First-principles data

Compound  Space group  Method  Remark  Result
monoclinic Sr<sub>3</sub>CaB<sub>8</sub>O<sub>16</sub>  No. 3  DFT-r2SCAN  -  energy above competing phases 6 meV/atom
Be4Si11H21  P-1  DFT-r2SCAN  -  energy above competing phases 37 meV/atom
monoclinic K<sub>8</sub>Sr<sub>4</sub>Hg<sub>4</sub>BiSb<sub>3</sub>As<sub>4</sub>  No. 6  r²SCAN+rVV10  with spin-orbit coupling  energy above competing phases 31 meV/atom
Bi2MnTiO6  Pc  r²SCAN+U  with spin-orbit coupling  energy above competing phases 34 meV/atom
Sc3TiB8  P6/mmm  DFT-r2SCAN  -  energy above competing phases 6 meV/atom; states at Fermi level 0.27 per eV per atom
YMo(BO3)2  R-3  DFT-r2SCAN  -  energy above competing phases 52 meV/atom
Mg₂PtAuSnSb  R3m, rhombohedral  r²SCAN+rVV10  -  energy above competing phases 2 meV/atom
Si16BC14N  P-42m  DFT-r2SCAN  -  energy above competing phases 42 meV/atom
tetragonal SrAu<sub>2</sub>Sn<sub>2</sub>  No. 139  DFT-r2SCAN  with spin-orbit coupling  energy above competing phases 48 meV/atom
rhombohedral TaGe<sub>2</sub>P<sub>4</sub>  No. 160  r²SCAN+D4  -  energy above competing phases 98 meV/atom; states at Fermi level 0.33 per eV per atom
monoclinic Lu<sub>3</sub>O<sub>4</sub>F  No. 12  DFT-r2SCAN  -  energy above competing phases 60 meV/atom
Na14Cu7Ti5Sn2O28  C2/m  r²SCAN+U  -  energy above competing phases 33 meV/atom
orthorhombic Li<sub>2</sub>Ti<sub>3</sub>Fe<sub>2</sub>Co<sub>2</sub>Ge<sub>3</sub>  No. 44  r²SCAN+rVV10  -  energy above competing phases 99 meV/atom
hexagonal Y<sub>2</sub>CS  No. 194  DFT-HSE06  -  energy above competing phases 26 meV/atom
cubic Mn<sub>3</sub>Fe<sub>4</sub>Co<sub>8</sub>Ga  No. 221  DFT-r2SCAN  -  energy above competing phases 7 meV/atom; cohesive energy 4.53 eV/atom; states at Fermi level 0.32 per eV per atom
SrMg(TeO3)2  Pnma  DFT-r2SCAN  -  energy above competing phases 17 meV/atom